First-principles data

formula; space group; system; theory; remark; result
MnPdCuGe; I-4m2; -; r²SCAN; -; volume 14.1 Å³/atom
In1 K3 P2; Ibam; -; HSE; -; magnetic moment 0.00 μB/atom
Er1 Ge2 Ru2; I4/mmm; -; GGA-PBE; 4f moments left out; magnetic moment 0.00 μB/atom
Bi1 S2 Sb1 Te1; P21/c; -; r2SCAN+D4; -; volume 28.7 Å³/atom
Na3 Nb3 S4 Se2; P-62m; -; HSEsol; -; "calculated least direct gap 1.53 eV; density 4.84 g/cm³; energy above competing phases 31 meV/atom"
O5 Pb3 Si1; P21; -; GGA-PBE; -; calculated band gap 2.15 eV
Mn1 O4 Ta1; Pc; -; GGA-PBE; -; "density 7.44 g/cm³; energy above competing phases 27 meV/atom; cohesive energy 6.40 eV/atom"
C2 Fe1 N2; P-31m; -; r²SCAN; -; "largest atomic moment 3.39 μB; magnetisation 0.00 T; lead of parallel spins over the best other order -3 meV per magnetic atom"
Ga1 Lu2 Pd2 Zn1; P-62m; -; r²SCAN; -; calculated band gap 0.00 eV
Bi1 Lu1 O3; Pna21; -; DD-RSH-CAM with spin-orbit coupling; -; calculated excess of the least direct gap over the band gap by DD-RSH-CAM 0.13 eV
Cl3 Sb1 Sr3; Pm-3m; -; HSEsol; -; formation energy -2.11 eV/atom
Ta4C2PCl; P-3m1; -; r2SCAN+rVV10; -; magnetic moment 0.00 μB/atom
KZn4As3; P4/mmm; -; r²SCAN; -; volume 21.8 Å³/atom
I4 Tl1 Y1; Pbcn; -; r²SCAN; -; "density 4.65 g/cm³; energy above competing phases 19 meV/atom; cohesive energy 3.21 eV/atom"
Na1 Sb1 Zn1; P63/mmc; -; an optimally tuned hybrid (PBE-based, with a spin-orbit correction); -; calculated excess of the least direct gap over the band gap, by the optimally tuned hybrid 0.00 eV
Cs1 Pb1 Tl1; Cm; spin-restricted; r²SCAN; -; volume 45.6 Å³/atom